Calculated properties

Within HSE06 ΔSCF on r2SCAN+rVV10 geometries, a surface Si atom (bonded to H and 2 Si, and to C of the adsorbate; 0.1 Å above the adsorbate-free surface's top heavy atom) beside reacted acetic acid (inserted into a surface Si-Si bond) on H-terminated Si(100)-(2×1) (one H per dimer atom) (coverage 0.85 × 10¹⁴ cm⁻²) (remark: other products may be lower) is found to have a core-level Si 2p3/2 binding energy (from the vacuum level of the adsorbate-free surface, calibrated to one measured line) of 104.37 eV and a core-level Si 2p3/2 binding-energy shift (relative to the substrate's own line) of 0.46 eV.